According to MACE-MPA-0 (machine-learned potential), BaCuSbSe3 [P21/m] has a shear modulus (Hill average) of 17.28 GPa, a Young's modulus (Hill average) of 43.96 GPa, a Poisson's ratio (Hill average) of 0.272, a longitudinal speed of sound in a polycrystal of 3.175 km/s, a transverse speed of sound in a polycrystal of 1.776 km/s and an elastic Debye temperature of 193.2 K.
At the r2SCAN+SOC level, neutral antisite germanium on the zinc sublattice in Rh₂ZnGe [Fm3̄m] (32-atom host supercell, chemical potentials taken from the elemental phases) shows a defect formation energy of 1.13 eV.
According to HSE, CaF₂ [P4₂/mnm] has a shear modulus (Hill average) of 24.98 GPa, a Young's modulus (Hill average) of 66.68 GPa, an elastic constant C11 of 76.41 GPa, an elastic constant C12 of 63.72 GPa, an elastic constant C13 of 49.36 GPa and an elastic constant C33 of 138.2 GPa. Experimentally, CaF2 (Fm-3m) has a Young's modulus of 98.6 GPa. Experimentally, CaF2 (cubic, Fm-3m) has a shear modulus of 42 GPa (polycrystal, 293 K).
At the PBEsol+DMFT level, neutral antisite germanium on the gallium sublattice in Mn₄GaGe₃ [R3] (32-atom supercell) shows a largest lasting moment of a d shell in the paramagnet of 1.479 μB and a largest instantaneous moment of a d shell of 2.389 μB.
At the MACE-MPA-0 (machine-learned potential) level, Ag₆CuPt₇ [Amm2] shows a transverse speed of sound in a polycrystal of 1.772 km/s and an elastic Debye temperature of 234.2 K.
At the rev-vdW-DF2 level, a (001)-oriented film of TiMoAl₄ (~12 Å slab cut parallel to the {001} planes of the tetragonal parent structure) shows a computed band gap of 0.00 eV.
According to GGA-PBEsol, a neutral lithium interstitial in SnGe₆Si₉ [Pm] (32-atom supercell) has a computed gap between filled and empty levels of 0.000 eV.
At the HSE03 level, the (110) surface of TiCu2Ga [Fm-3m] (8.4 Å film) (remark: doubtful: it includes the strain energy of another functional's geometry) shows a surface energy of 1.75 J/m².